TiAl3 (space group I4/mmm, tetragonal), N bound to the Ti vacancy, N coordination: 4 Al + 1 Ti, incl. E_f of the Ti vacancy, μ_N from N2(g), μ_Ti from elemental Ti by PBEsol on rescaled r2SCAN geometries (remark: not checked against measurements) => solution energy without ZPE correction 1.50 eV, zero-point-corrected dissolution energy (zero-point term from r²SCAN) 1.51 eV